When Ag3FS (R3, No. 146) is calculated with SevenNet-0 (machine-learned potential), the formation enthalpy is -0.42 eV/atom.
We ran MS2 on powellite (calcium molybdenum oxide) (remark: doubtful: it includes the strain energy of another functional's geometry) and found that its formation enthalpy is -2.66 eV/atom. In the lab, CaMoO4 (I41/a) shows a formation enthalpy of -1546.8 kJ/mol (298 K).
When In4Al4SbAs7 (R3m) is calculated with PET-MAD-S 1.6 (machine-learned potential), the formation enthalpy is -0.43 eV/atom.
When ZrPdNiSi2 (I-4m2) is calculated with SCAN (remark: doubtful: it includes the strain energy of another functional's geometry), the formation enthalpy is -0.84 eV/atom.